Computed values

Calculations on the reaction Si-H* + AlMeCl2 → Si-AlCl2* + CH4 (ligand exchange on a hydrogen-ended surface) on H-saturated Si(100)-2×1 (two H per dimer, one on each Si) (cell area 1.18 nm²) with transition-state theory on HSE06-D3(BJ)//r2SCAN+rVV10 with a CCSD(T) cluster correction (remark: not checked against measurements) yield a log10 of the reaction rate per free site (s⁻¹) from the gas phase at 1 Torr and 100 °C of -11.6, a log10 of the reaction rate per free site (s⁻¹) from the gas phase at 1 Torr and 200 °C of -8.9, a log10 of the reaction rate per free site (s⁻¹) from the gas phase at 1 Torr and 300 °C of -7.2, a log10 of the reaction rate per free site (s⁻¹) from the gas phase at 1 Torr and 400 °C of -5.9, a base-10 log of the elementary-step rate constant, in s⁻¹, from the adsorbed initial state at 100 °C of -9.0 and a base-10 log of the elementary-step rate constant, in s⁻¹, from the adsorbed initial state at 200 °C of -4.5.
Calculations on the etch step (*O)2SiF2 + H(g) → (*O)SiHF2 + *O• (H• breaking the Si-O back bond, from the Si side; once the site has reacted with 1 HF) on a-SiO2 surface with OH coverage of 4.1 nm⁻² (initial-state bond distances from one Si at the site: 1.57 and 1.58 Å to F, 1.60 and 1.61 Å to O, with the 1.61 Å bond breaking, surface cell of 1.45 nm²) with transition-state theory on HSE06-D3(BJ)//r2SCAN+rVV10 (remark: this method missed its lab check on barriers; a lower path may exist; one patch of a glass that a learned potential made; one site of one small amorphous model; semilocal DFT tends to lower or remove radicals' barriers; the saddle may be that of another motion; the surface is metastable, as it has a lower form) yield a log10 of the reaction rate per free site in s⁻¹ from the gas phase at 1 Torr and 25 °C of -39.9, a log10 of the reaction rate per free site in s⁻¹ from the gas phase at 1 Torr and 250 °C of -20.6 and a log10 of the reaction rate per free site in s⁻¹ from the gas phase at 1 Torr and 600 °C of -10.4.
Calculations on the etch step (*Ge)(*GeH)GeF2 + H2O(g) → (*Ge)GeF2(OH) + *GeH2 (H2O breaking the Ge-Ge chain bond; once the site has reacted with 1 HF) on H-covered Ge(110) with one adatom bound to each topmost Ge (cell area 1.36 nm²) with transition-state theory on HSE06-D3(BJ)//r2SCAN+rVV10 with a ωB97M-V cluster correction (remark: r2SCAN+rVV10 missed its lab check on barriers) yield a log10 of the reaction rate per free site in s⁻¹ from the gas phase at 1 Torr and 25 °C of -21.7, a log10 of the reaction rate per free site in s⁻¹ from the gas phase at 1 Torr and 250 °C of -11.6, a log10 of the reaction rate per free site in s⁻¹ from the gas phase at 1 Torr and 600 °C of -6.1, a log base 10 of the per-second reaction rate constant of the adsorbed species at 25 °C of -16.1, a log base 10 of the per-second reaction rate constant of the adsorbed species at 250 °C of -4.4 and a log base 10 of the per-second reaction rate constant of the adsorbed species at 600 °C of 1.8.